Relaxed structures from a DFT study of atomic Cl adsorbed on Si-terminated NiSi2(111) precovered with 10.4 Si per nm²

They can include metastable forms and reference structures, such as a clean host or a free molecule. Learned potentials proposed many of the starting structures, and made any amorphous part.

A slab (ClNi36Si84), relaxed in rev-vdW-DF2 with the first 54 atoms held:
121
Lattice="11.5344 0 0 -5.7672 9.9891 0 0 0 30" pbc="T T F"
Si 0 2.22 6
Si 3.845 2.22 6
Si 7.69 2.22 6
Si -1.922 5.55 6
Si 1.922 5.55 6
Si 5.767 5.55 6
Si -3.845 8.879 6
Si 0 8.879 6
Si 3.845 8.879 6
Ni 1.922 1.11 6.785
Ni 5.767 1.11 6.785
Ni 9.612 1.11 6.785
Ni 0 4.44 6.785
Ni 3.845 4.44 6.785
Ni 7.69 4.44 6.785
Ni -1.922 7.769 6.785
Ni 1.922 7.769 6.785
Ni 5.767 7.769 6.785
Si 0 0 7.57
Si 3.845 0 7.57
Si 7.69 0 7.57
Si -1.922 3.33 7.57
Si 1.922 3.33 7.57
Si 5.767 3.33 7.57
Si -3.845 6.659 7.57
Si 0 6.659 7.57
Si 3.845 6.659 7.57
Si 1.922 1.11 9.139
Si 5.767 1.11 9.139
Si 9.612 1.11 9.139
Si 0 4.44 9.139
Si 3.845 4.44 9.139
Si 7.69 4.44 9.139
Si -1.922 7.769 9.139
Si 1.922 7.769 9.139
Si 5.767 7.769 9.139
Ni 0 0 9.924
Ni 3.845 0 9.924
Ni 7.69 0 9.924
Ni -1.922 3.33 9.924
Ni 1.922 3.33 9.924
Ni 5.767 3.33 9.924
Ni -3.845 6.659 9.924
Ni 0 6.659 9.924
Ni 3.845 6.659 9.924
Si 0 2.22 10.709
Si 3.845 2.22 10.709
Si 7.69 2.22 10.709
Si -1.922 5.55 10.709
Si 1.922 5.55 10.709
Si 5.767 5.55 10.709
Si -3.845 8.879 10.709
Si 0 8.879 10.709
Si 3.845 8.879 10.709
Si 0.031 0.003 12.283
Si 3.877 0.001 12.28
Si 7.721 0.002 12.283
Si -1.892 3.309 12.281
Si 1.954 3.305 12.282
Si 5.796 3.305 12.281
Si -3.816 6.634 12.28
Si 0.029 6.634 12.28
Si 3.873 6.629 12.28
Ni -1.894 5.523 13.048
Ni -3.812 8.862 13.028
Ni 0.031 8.861 13.028
Ni 3.876 8.853 13.026
Ni 0.033 2.224 13.09
Ni 3.877 2.216 13.087
Ni 7.721 2.224 13.089
Ni 1.951 5.516 13.052
Ni 5.796 5.516 13.051
Si 1.958 1.09 13.836
Si 5.798 1.09 13.835
Si 9.645 1.082 13.819
Si -1.891 7.75 13.8
Si 1.95 7.746 13.795
Si 5.803 7.747 13.795
Si 0.029 4.436 13.873
Si 3.876 4.427 13.872
Si 7.721 4.436 13.874
Si -1.875 5.485 15.422
Si 1.97 5.47 15.426
Si 5.814 5.471 15.425
Si -3.795 8.877 15.388
Si 0.051 8.877 15.388
Si 3.895 8.852 15.382
Si 0.065 2.208 15.473
Si 3.897 2.215 15.483
Si 7.729 2.209 15.472
Ni 9.666 1.018 16.108
Ni 1.977 1.052 16.137
Ni 5.822 1.052 16.136
Ni -1.872 7.701 16.086
Ni 1.965 7.688 16.077
Ni 5.825 7.69 16.077
Ni 0.048 4.442 16.221
Ni 3.893 4.43 16.221
Ni 7.737 4.444 16.224
Si 9.661 3.165 16.879
Si -3.791 6.697 16.936
Si 0.045 6.695 16.934
Si 3.895 6.678 16.919
Si 0.051 0.012 16.969
Si 3.898 0.021 16.985
Si 7.745 0.01 16.968
Si 1.967 3.233 17.005
Si 5.82 3.233 17.007
Si -1.871 8.164 18.429
Si 1.975 8.168 18.421
Si 5.817 8.169 18.42
Si 3.896 4.878 18.698
Si 0.205 4.991 18.748
Si 7.582 4.989 18.747
Si -1.874 3.923 19.075
Si 2.006 3.576 19.371
Si 5.78 3.575 19.373
Si 3.896 7.182 19.426
Si -3.807 7.27 19.499
Si 0.063 7.27 19.499
Cl 9.665 2.554 20.646

A slab (ClNi36Si84), relaxed in rev-vdW-DF2 with the first 54 atoms held:
121
Lattice="11.5344 0 0 -5.7672 9.9891 0 0 0 30" pbc="T T F"
Si 0 2.22 6
Si 3.845 2.22 6
Si 7.69 2.22 6
Si -1.922 5.55 6
Si 1.922 5.55 6
Si 5.767 5.55 6
Si -3.845 8.879 6
Si 0 8.879 6
Si 3.845 8.879 6
Ni 1.922 1.11 6.785
Ni 5.767 1.11 6.785
Ni 9.612 1.11 6.785
Ni 0 4.44 6.785
Ni 3.845 4.44 6.785
Ni 7.69 4.44 6.785
Ni -1.922 7.769 6.785
Ni 1.922 7.769 6.785
Ni 5.767 7.769 6.785
Si 0 0 7.57
Si 3.845 0 7.57
Si 7.69 0 7.57
Si -1.922 3.33 7.57
Si 1.922 3.33 7.57
Si 5.767 3.33 7.57
Si -3.845 6.659 7.57
Si 0 6.659 7.57
Si 3.845 6.659 7.57
Si 1.922 1.11 9.139
Si 5.767 1.11 9.139
Si 9.612 1.11 9.139
Si 0 4.44 9.139
Si 3.845 4.44 9.139
Si 7.69 4.44 9.139
Si -1.922 7.769 9.139
Si 1.922 7.769 9.139
Si 5.767 7.769 9.139
Ni 0 0 9.924
Ni 3.845 0 9.924
Ni 7.69 0 9.924
Ni -1.922 3.33 9.924
Ni 1.922 3.33 9.924
Ni 5.767 3.33 9.924
Ni -3.845 6.659 9.924
Ni 0 6.659 9.924
Ni 3.845 6.659 9.924
Si 0 2.22 10.709
Si 3.845 2.22 10.709
Si 7.69 2.22 10.709
Si -1.922 5.55 10.709
Si 1.922 5.55 10.709
Si 5.767 5.55 10.709
Si -3.845 8.879 10.709
Si 0 8.879 10.709
Si 3.845 8.879 10.709
Si 0.034 -0.001 12.284
Si 3.871 -0.001 12.284
Si -1.893 3.3 12.278
Si 1.952 3.306 12.284
Si 5.793 3.302 12.278
Si -3.817 6.636 12.275
Si 0.026 6.628 12.276
Si 3.875 6.63 12.276
Si 1.952 9.963 12.278
Ni 7.717 2.183 13.047
Ni 0.019 8.848 13.034
Ni -3.814 8.855 13.033
Ni 3.885 8.851 13.034
Ni 0.03 2.223 13.091
Ni 3.874 2.222 13.091
Ni -1.891 5.516 13.051
Ni 1.951 5.518 13.051
Ni 5.793 5.52 13.053
Si 1.954 1.084 13.844
Si 5.794 1.077 13.83
Si 9.647 1.079 13.83
Si 7.719 4.402 13.792
Si -1.898 7.742 13.819
Si 5.803 7.745 13.82
Si 1.952 7.75 13.795
Si 0.035 4.433 13.883
Si 3.872 4.434 13.881
Si 7.736 2.14 15.435
Si -1.891 5.455 15.428
Si 1.966 5.468 15.435
Si 5.824 5.458 15.427
Si -3.798 8.87 15.402
Si 0.031 8.85 15.397
Si 3.907 8.852 15.398
Si 0.045 2.215 15.492
Si 3.895 2.216 15.492
Ni 5.807 1.027 16.12
Ni 9.668 1.028 16.121
Ni 1.972 1.051 16.136
Ni 7.734 4.327 16.063
Ni -1.901 7.68 16.112
Ni 1.968 7.697 16.069
Ni 5.838 7.684 16.113
Ni 0.049 4.431 16.229
Ni 3.887 4.433 16.226
Si 7.734 6.553 16.86
Si 0.046 6.685 16.94
Si 3.89 6.686 16.938
Si 0.047 0.017 16.981
Si 3.895 0.016 16.981
Si 7.737 0.02 16.985
Si 1.971 3.226 17
Si 5.841 3.219 16.962
Si 9.629 3.218 16.963
Si -1.875 8.177 18.438
Si 1.97 8.152 18.416
Si 5.817 8.18 18.44
Si 0.056 4.91 18.727
Si 3.885 4.909 18.724
Si 7.738 5.232 18.903
Si 1.971 3.637 19.342
Si -1.95 3.756 19.271
Si 5.889 3.754 19.27
Si 0.051 7.209 19.447
Si 3.892 7.21 19.445
Si -3.796 7.468 19.62
Cl -3.791 8.166 21.596

A slab (Ni36Si84), relaxed in rev-vdW-DF2 with the first 54 atoms held:
120
Lattice="11.5344 0 0 -5.7672 9.9891 0 0 0 30" pbc="T T F"
Si 0 2.22 6
Si 3.845 2.22 6
Si 7.69 2.22 6
Si -1.922 5.55 6
Si 1.922 5.55 6
Si 5.767 5.55 6
Si -3.845 8.879 6
Si 0 8.879 6
Si 3.845 8.879 6
Ni 1.922 1.11 6.785
Ni 5.767 1.11 6.785
Ni 9.612 1.11 6.785
Ni 0 4.44 6.785
Ni 3.845 4.44 6.785
Ni 7.69 4.44 6.785
Ni -1.922 7.769 6.785
Ni 1.922 7.769 6.785
Ni 5.767 7.769 6.785
Si 0 0 7.57
Si 3.845 0 7.57
Si 7.69 0 7.57
Si -1.922 3.33 7.57
Si 1.922 3.33 7.57
Si 5.767 3.33 7.57
Si -3.845 6.659 7.57
Si 0 6.659 7.57
Si 3.845 6.659 7.57
Si 1.922 1.11 9.139
Si 5.767 1.11 9.139
Si 9.612 1.11 9.139
Si 0 4.44 9.139
Si 3.845 4.44 9.139
Si 7.69 4.44 9.139
Si -1.922 7.769 9.139
Si 1.922 7.769 9.139
Si 5.767 7.769 9.139
Ni 0 0 9.924
Ni 3.845 0 9.924
Ni 7.69 0 9.924
Ni -1.922 3.33 9.924
Ni 1.922 3.33 9.924
Ni 5.767 3.33 9.924
Ni -3.845 6.659 9.924
Ni 0 6.659 9.924
Ni 3.845 6.659 9.924
Si 0 2.22 10.709
Si 3.845 2.22 10.709
Si 7.69 2.22 10.709
Si -1.922 5.55 10.709
Si 1.922 5.55 10.709
Si 5.767 5.55 10.709
Si -3.845 8.879 10.709
Si 0 8.879 10.709
Si 3.845 8.879 10.709
Si 0.031 0 12.28
Si 3.876 0 12.28
Si 7.721 0 12.28
Si -1.894 3.303 12.282
Si 1.951 3.303 12.282
Si 5.796 3.303 12.282
Si -3.817 6.631 12.279
Si 0.028 6.631 12.279
Si 3.873 6.631 12.279
Ni -1.894 5.515 13.05
Ni 1.951 5.515 13.05
Ni 5.795 5.515 13.05
Ni -3.814 8.859 13.024
Ni 0.031 8.859 13.024
Ni 3.876 8.859 13.024
Ni 0.029 2.216 13.087
Ni 3.874 2.215 13.086
Ni 7.719 2.216 13.086
Si 1.953 1.085 13.836
Si 5.798 1.085 13.836
Si 9.643 1.085 13.836
Si -1.892 7.749 13.789
Si 1.953 7.749 13.789
Si 5.797 7.749 13.789
Si 0.03 4.427 13.869
Si 3.875 4.427 13.869
Si 7.72 4.427 13.869
Si -1.877 5.464 15.428
Si 1.968 5.464 15.428
Si 5.812 5.464 15.428
Si -3.795 8.864 15.384
Si 0.049 8.864 15.384
Si 3.894 8.865 15.384
Si 0.051 2.204 15.482
Si 3.896 2.204 15.482
Si 7.74 2.204 15.482
Ni 1.975 1.038 16.13
Ni 5.82 1.038 16.13
Ni 9.665 1.039 16.13
Ni -1.874 7.689 16.066
Ni 1.971 7.689 16.066
Ni 5.816 7.689 16.066
Ni 0.046 4.422 16.215
Ni 3.891 4.421 16.216
Ni 7.735 4.421 16.215
Si -3.798 6.672 16.918
Si 0.048 6.673 16.918
Si 3.892 6.673 16.918
Si 0.051 0.004 16.973
Si 3.896 0.003 16.972
Si 7.741 0.004 16.973
Si 1.97 3.216 16.995
Si 5.815 3.216 16.994
Si 9.659 3.217 16.994
Si -1.87 8.14 18.412
Si 1.975 8.141 18.412
Si 5.819 8.141 18.412
Si 0.051 4.872 18.699
Si 3.896 4.872 18.698
Si 7.74 4.872 18.699
Si -1.873 3.609 19.338
Si 1.973 3.609 19.338
Si 5.816 3.608 19.338
Si -3.793 7.17 19.42
Si 0.054 7.17 19.42
Si 3.897 7.169 19.421
